| Compound | Space group | Case | Method | Remark | Result |
|---|---|---|---|---|---|
| gas-phase reaction TaCl5(thf) → TaCl5 + THF | - | thf: tetrahydrofuran | CCSD(T)//PBE0-D3(BJ) | not checked against measurements | bond dissociation energy at 298 K (as an enthalpy) 109.1 kJ mol⁻¹ |
| gas-phase dissociative ionization e⁻ + ZnMeF → ZnMe + F⁺ + 2 e⁻ | - | - | ωB97M-V//ωB97X-D3(BJ) | not checked against measurements | minimum energy thermochemically required for the reaction at 0 K 22.96 eV |
| isolated neutral Kr–Ba diatomic system | - | most stable electronic state found | scalar-relativistic r²SCAN | - | HOMO energy at 0.35 Å -3.39 eV; HOMO energy at 0.4 Å -3.11 eV; HOMO energy at 0.45 Å -3.86 eV; HOMO energy at 0.5 Å -3.85 eV; HOMO energy at 0.6 Å -3.32 eV; HOMO energy at 0.7 Å -3.02 eV |
| OH-terminated amorphous HfO2 (6.7 OH nm⁻²) | - | reaction [C4H10O3P]H* + Hf(NEtMe)4 → [C4H10O3P]Hf(NEtMe)3* + HNEtMe (Hf(NEtMe)4 = tetrakis(ethylmethylamido)hafnium) at a full inhibitor layer of butylphosphonic acid (bound by BuPO3H2 + OH* → PC4H10O3* + H2O; 3.3 per nm²), 1.19 nm² periodic slab model | rev-vdW-DF2//r²SCAN+rVV10 | not checked against measurements; from a constrained structure, not a true saddle; one patch of a glass that a learned potential made | ΔETS (vs. separated reactants) -0.11 eV; activation energy from the adsorbed state 0.62 eV |
| Mg-Ta co-doped wurtzite AlN with 25% Mg and 12.5% Ta on the cation sites | - | (0001) film, equibiaxial strain +1%, one SQS realization, cell contents Al30Mg12Ta6N48 | r²SCAN | the same calculation in r2SCAN+rVV10 missed its lab check | k_t² 19.7 % |
| 2H-WSe2 | P63/mmc | interstitial P | r²SCAN+rVV10 with HSE06 band edges | a lower state may be missing; a charge may not be stable | trap level Et − Ev (0/+1) 0.07 eV; trap depth Ec − Et (0/+1) 1.43 eV; trap level Et − Ev (−1/0) 0.22 eV; trap depth Ec − Et (−1/0) 1.28 eV |
| HCOOH on the hydroxylated (0001) surface of hexagonal La2O3 carrying 10.0 OH groups per nm² | - | associative (non-dissociative) adsorption at 0.83 nm⁻² | HSE06-D3//r²SCAN+rVV10 | not checked against measurements; one of several forms of this termination; the surface is metastable, as it has a lower form; at best metastable, as a reacted form is lower in r2SCAN+rVV10; a bond of the surface opens | adsorption energy, defined as E(adsorbate/surface) − E(surface) − E(free adsorbate) -0.68 eV |
| rutile TiO2 supercell (8 formula units) with 1 Zr substituting for Ti | - | (110) epi layer, fully strained to SnO2, sp. gr. C1m1 | r²SCAN+rVV10 | not checked against measurements; functionals give different space groups; for one orientation of the dopants | Zr effective coordination number 6; largest deviation of Zr from its ideal lattice site 0.07 Å; largest deviation of O from its ideal lattice site 0.21 Å |
| m-ZrO2 | - | Te_O, 4-fold Zr-coordinated O site, mean distance 2.21 Å, total magnetic moment 1 μB for q = +5 and 0 μB for q = +4, metastable configuration for q = +5 | r²SCAN | it has rearranged away from the named sites; one charge is never the lowest (negative U); an unsure charge correction; this method missed its lab check | trap level Et − Ev (+4/+5) 0.25 eV; trap depth Ec − Et (+4/+5) 3.91 eV |
| CH3C(CH2)CH2/t-WSi2(112) (Si-terminated) | - | - | rev-vdW-DF2 | this method missed its lab check | formation energy with CH4(g) and H2(g) as reference states 2.25 eV |
| wurtzite GaN with a pair of Sc atoms on Ga sites at the 180° domain wall on (10-10) | - | inversion boundary IDB* with zigzag structure, defect charge state 0, located at (0.333, 0.667, 0) and (-0.667, -0.333, 0) of the paraelectric parent cell, periodic wall area 99 Å² per defect, wall moved without bending | HSE06 on r²SCAN+rVV10 geometries | not checked against measurements | largest overall uphill energy for the domain wall to get past the defect, easier of the two directions 3.532 eV; largest overall uphill energy for the domain wall to get past the defect, harder of the two directions 3.532 eV; intrinsic domain-wall motion barrier (no defect) for the same wall area 3.425 eV |
| the aqueous conversion of [HfF3(OH)(H2O)2] (octahedral, singlet) to [HfF3(OH)(H2O)4] (dodecahedral, singlet) | - | balanced by liquid water | r²SCAN-D4/SMD//B3LYP-D4 with no outer waters | not checked against measurements | standard Gibbs energy difference (products − reactants) at 25 °C 32.4 kJ mol⁻¹ |
| bare TiN(100) surface | - | Cl atom (bonded to Ti of the surface) of the adsorbed product of the step SiMe3Cl → SiMe3* + Cl*, surface concentration Γ = 0.86 nm⁻² | r²SCAN ΔSCF on r²SCAN+rVV10 geometries | its lab check passed, but had no case like this; the product may have lower forms | BE(Cl 2p3/2) relative to the Fermi edge with single-line experimental calibration 198.24 eV |
| H_i defect in amorphous In-Ga-Zn oxide, cation ratio In:Ga:Zn = 1:4:1 | - | 174-atom cell, configuration 2 | HISS + transition-state theory with r²SCAN prefactors | a learned potential made the glass; the activation energy is too high, to judge by measurements | Ea of defect diffusion in charge state +1, 100–400 °C 1.52 eV; lg(D0 / cm² s⁻¹), charge state +1, Arrhenius fit over 100–400 °C -1.8 |
| OH/NH-covered β-Si3N4(0001), with 6.0 OH nm⁻² and 6.0 NH nm⁻² | - | bis(acetylacetonato)dioxomolybdenum adsorbed, 1.50 nm² periodic slab model | transition-state theory on optB88-vdW//r²SCAN+rVV10 | not checked against measurements; the slab has a lower form | Arrhenius activation energy of molecular desorption at 250 °C 1.46 eV; log10 of the rate constant for non-dissociative desorption in s⁻¹ at 150 °C 2.1; log10 of the rate constant for non-dissociative desorption in s⁻¹ at 250 °C 5.5; log10 of the rate constant for non-dissociative desorption in s⁻¹ at 350 °C 7.7; log10 of the rate constant for non-dissociative desorption in s⁻¹ at 450 °C 9.3 |
| Si4O5N2 on Si(001) | - | interface #2 | HSE | one small model of the interface; this method missed its lab check | valence band offset, E_VBM(Si) − E_VBM(a-Si4O5N2) 2.21 eV; conduction band step going from Si up to amorphous Si4O5N2 2.66 eV |